crystal & symmetry & method & result \\
\hline
rubidium manganese iron chloride (RbMnFeCl5) & #15 & r²SCAN+U+rVV10 & average manganese spin moment with its induced spin polarisation included 5 μ_B; average iron spin moment with its induced spin polarisation included 4 μ_B \\
SrCoOSe & #186 & r²SCAN shifted to the HSE06 gap & index of refraction at 589 nm for light polarized perpendicular to the c-axis 2.31; index of refraction along c at a wavelength of 589 nm 2.12 \\
Cs2CoSiO4 & Cmc21 & HSE06 & calculated energy gap 4.42 eV \\
SrS3 (strontium trisulfide) & #113 & r²SCAN & elastic tensor component C11 75.0 GPa; elastic tensor component C12 44.3 GPa; elastic tensor component C13 18.8 GPa; elastic tensor component C33 74.1 GPa; elastic tensor component C44 22.4 GPa; elastic tensor component C66 44.3 GPa \\